DFT results

orthorhombic Cs2PtCl2Br2 [Pmm2, no. 25]
functional: rev-vdW-DF2
shear modulus (Hill average): 6.97 GPa
Young's modulus (Hill average): 17.40 GPa
Poisson's ratio (Hill average): 0.248
longitudinal speed of sound in a polycrystal: 2.224 km/s
transverse speed of sound in a polycrystal: 1.287 km/s

monoclinic InAlSe3 [Cc, no. 9]
functional: r2SCAN
static dielectric constant: 9.7

cubic LaWF6 [Fm-3m, no. 225]
functional: SevenNet-0 (machine-learned potential)
remark: without LO-TO splitting
highest zone-center phonon: 640 cm⁻¹

CsLiS [P4/nmm]
functional: PBE0
calculated band gap: 4.25 eV

MgTi2O4 [Fd-3m], +3% biaxial strain in the (110) plane
functional: r2SCAN
lowest optical phonon at the zone centre (negative if imaginary): 177.9 cm⁻¹

hexagonal CuCNTe [P6_3mc, no. 186]
functional: WC
calculated smallest direct gap: 1.401 eV

monoclinic NaAlSe2S [Cm, no. 8]
functional: HSE06
formation energy: -0.72 eV per atom

trigonal InPbO3 [P-31m, no. 162]
functional: PBEsol
volume: 18.5 Å³ per atom